[r2SCAN] LiBe4AlN4 (P21/m, No. 11): ΔHf = -1.15 eV per atom
[r2SCAN] LiAc4AsTe4 (R-3m, No. 166): ΔHf = -1.73 eV per atom
[r2SCAN] Zr7Pd13 (P4/mmm, No. 123): ΔHf = -0.78 eV per atom
[r2SCAN] Ac2CoRu3B4 (C2, No. 5): ΔHf = -0.47 eV per atom
[r2SCAN] RbBa2TaO5 (I4/mcm): ΔHf = -2.83 eV per atom
[PBEsol] MgRh2Ge (Fm-3m, No. 225): ΔHf = -0.62 eV per atom
[r2SCAN] β-Mg3As2 (P-3m1): ΔHf = -0.76 eV per atom; vs expt.: Mg3As2 (phase not stated): formation enthalpy = -371.5 kJ/mol (298 K)
[r²SCAN+U] Hg2CrO5 (P21/c, No. 14): ΔHf = -1.06 eV per atom
[r2SCAN] PtAl12 (Cmmm, No. 65): ΔHf = -0.18 eV per atom
[r2SCAN] NiV3S6 (P-1, No. 2): ΔHf = -1.01 eV per atom
[r2SCAN] ThTe (Fm-3m): ΔHf = -1.17 eV per atom
[r2SCAN] CsLaRh4Ge4 (P4/nmm, No. 129): ΔHf = -0.72 eV per atom